Computed values

NiCo<sub>2</sub>Mn<sub>3</sub>(PO<sub>4</sub>)<sub>6</sub> (No. 1); r2SCAN+U; B/G 1.93; longitudinal wave velocity 7.72 km s⁻¹; transverse sound velocity 4.28 km s⁻¹; mean sound speed 4.77 km s⁻¹; Debye temperature T<sub>D</sub> 629 K; minimum lattice thermal conductivity κ<sub>min</sub> 1.8 W/(m K)
Y2NiZnC (P4/mmm); r2SCAN meta-GGA; volume-normalised absorption cross-section of a small spherical particle in water over 400–700 nm 20 μm²/μm³; volume-normalised absorption cross-section of a small spherical particle in water over 700–1350 nm 9.2 μm²/μm³
Ti<sub>3</sub>Ta<sub>2</sub>Mn<sub>3</sub> (No. 71); r2SCAN meta-GGA; unscreened plasma frequency 4.58 eV; rms electron group velocity at E<sub>F</sub> 3.43 ×10⁵ m/s; product of resistivity and mean free path 8.84 ×10⁻¹⁶ Ω m²; smallest principal plasma frequency 3.23 eV; ω<sub>p</sub>,max 5.79 eV; ρλ product along the best axis 5.58 ×10⁻¹⁶ Ω m²
La2Ni2Al3 (C2/m); r2SCAN meta-GGA; shear elastic modulus 40.9 GPa; Young modulus 105 GPa; Poisson's ratio ν 0.29; density 5.71 g/cm^3; bulk modulus −V(∂P/∂V) 82.1 GPa; A<sub>U</sub> 0.56
HgVO<sub>3</sub> (No. 2); r2SCAN+rVV10; average Bader charge of Hg 0.66 e; average Bader charge of V 2.29 e; average Bader charge of O -0.98 e
Rb2RhO4 (C2/m); HSE06 hybrid DFT; largest unsigned sphere-projected magnetic moment among rhodium sites 0.36 Bohr magnetons; largest unsigned sphere-projected magnetic moment among oxygen sites 0.12 Bohr magnetons
Ce<sub>2</sub>AmN<sub>3</sub> (No. 71); r2SCAN meta-GGA; mean atomic volume 16 Å^3/atom
La<sub>3</sub>Mg<sub>2</sub>Pd<sub>3</sub>In (No. 38); r2SCAN meta-GGA; stiffness coefficient c<sub>11</sub> 97.5 GPa; stiffness coefficient c<sub>12</sub> 59.1 GPa; stiffness coefficient c<sub>13</sub> 60.7 GPa; stiffness coefficient c<sub>22</sub> 92.3 GPa; stiffness coefficient c<sub>23</sub> 46.3 GPa; stiffness coefficient c<sub>33</sub> 91.2 GPa
HoNi4B (P6/mmm); r2SCAN meta-GGA; Re(ε) at 633 nm -5.6; imaginary part of the dielectric function at 633 nm 27
Mn2FeGe (F-43m); r2SCAN meta-GGA; average Bader charge of Mn 0.32 e; average Bader charge of Fe -0.04 e; average Bader charge of Ge -0.61 e
C12H10MnN2O6 (C2/c); r2SCAN+rVV10; 2p orbital population per C atom (occupied states) 2.4; carbon 2p band centre (filled states only, valence band top at zero) -6.17 eV; 2p orbital population per O atom (occupied states) 4.8; oxygen 2p band centre (filled states only, valence band top at zero) -4.83 eV
K5Na(S2O6)2Cl2 (P4/mnc); HSE06 hybrid DFT; calculated E<sub>g</sub> (direct) 7.12 eV; calculated E<sub>g</sub> (with SOC) 7.09 eV
Co3MnTe4 (P-43m); r2SCAN meta-GGA; Mn quadrupolar coupling magnitude 6.49 MHz; highest pure quadrupole resonance frequency of manganese 1.73 MHz; electric field gradient V<sub>zz</sub> at Te -6.46 ×10²¹ V/m²; Te-site field-gradient asymmetry parameter 0.37
ordered Rb<sub>0.5</sub>Na<sub>0.5</sub>BH<sub>4</sub> (No. 156); HSE06 hybrid DFT; calculated E<sub>g</sub> (direct) 7.47 eV; calculated E<sub>g</sub> (with SOC) 7.46 eV
Ni<sub>4</sub>Pd<sub>4</sub>Cu<sub>5</sub> (No. 87); r2SCAN meta-GGA; mean atomic volume 12 Å^3/atom
Sc4AuZn3 (P4/mmm); r2SCAN meta-GGA; bare conduction-electron plasma energy E<sub>p</sub> 4.09 eV; smallest principal Drude plasma energy ħω_p 3.53 eV; ħω of the lowest plasmon 12.97 eV; quasi-static Q<sub>LSPR</sub> (−ε<sub>1</sub>/ε<sub>2</sub>) at 633 nm 0.04; solar absorptance of an opaque sample 47 %; T<sub>vis</sub> of a 10 nm film 34 %
2H delafossite cuprous chromite; r2SCAN+U; avg. Bader vol. (Cu) 14.2 Å^3; avg. Bader vol. (Cr) 7.6 Å^3; avg. Bader vol. (O) 10.9 Å^3
YPd<sub>5</sub>Ge<sub>2</sub> (No. 71); r2SCAN meta-GGA; stiffness coefficient c<sub>44</sub> 36.6 GPa; stiffness coefficient c<sub>55</sub> 68.6 GPa; stiffness coefficient c<sub>66</sub> 44.8 GPa
NbRuAs (No. 216); r2SCAN meta-GGA; stiffness coefficient c<sub>11</sub> 279 GPa; stiffness coefficient c<sub>12</sub> 158 GPa; stiffness coefficient c<sub>44</sub> 84.6 GPa
Nb<sub>12</sub>AuGa<sub>3</sub> (No. 47); r2SCAN meta-GGA; net magnetization 0.1 μB per atom
CaHf<sub>8</sub>S<sub>16</sub> (No. 164); r2SCAN+rVV10; density of states at the Fermi level 0.34 per eV per atom
SrLaCuGaO<sub>5</sub> (No. 8); r2SCAN meta-GGA; band gap pressure coefficient 2.4 meV/GPa; calculated volumetric deformation potential of the energy gap -0.30 eV; calculated dE_g^dir/d ln V -0.93 eV; volume dependence of the magnetic moment, ∂ln m/∂ln V 0.31; bulk modulus −V(∂P/∂V) 123 GPa
SrZnAl (No. 187); r2SCAN meta-GGA; E<sub>f</sub> -0.2 eV per atom
Hf<sub>2</sub>ZnGa (No. 123); r2SCAN meta-GGA; volume-normalised absorption cross-section of a small spherical particle in water over 400–700 nm 15 μm²/μm³; volume-normalised absorption cross-section of a small spherical particle in water over 700–1350 nm 5.8 μm²/μm³
Mg<sub>4</sub>In<sub>5</sub> (No. 139); r2SCAN meta-GGA; E<sub>f</sub> -0.1 eV per atom
Sc<sub>11</sub>Pd<sub>4</sub>Au<sub>9</sub> (No. 65); r2SCAN meta-GGA; shortest Sc–Pd distance 2.71 Å; shortest Pd–Au distance 2.80 Å; shortest Sc–Au distance 2.87 Å
Cs<sub>2</sub>ThCl<sub>4</sub>F<sub>2</sub> (No. 12); r2SCAN with spin–orbit coupling; hole-band spin splitting 0.00 meV; spin-splitting coefficient α<sub>VB</sub> 0.00 eV Å; energy separation of the spin-split conduction bands 0.00 meV; coefficient α of the linear-in-k spin splitting in the conduction band 0.00 eV Å
Co3Mn(PO4)4 (Pm); r2SCAN+U; E<sub>f</sub> -2.0 eV per atom
Fr<sub>2</sub>BiCuBr<sub>6</sub> (No. 225); r2SCAN+rVV10; E<sub>f</sub> -1.2 eV per atom
LaMg3Sn2 (C2/m); r2SCAN meta-GGA; average Bader charge of La 1.40 e; average Bader charge of Mg 1.27 e; average Bader charge of Sn -2.60 e
Zn(OH)F (Pnma); r2SCAN meta-GGA; bulk elastic modulus 80 GPa
Ni2Zn (Pnma); r2SCAN meta-GGA; calculated bandgap 0.0 eV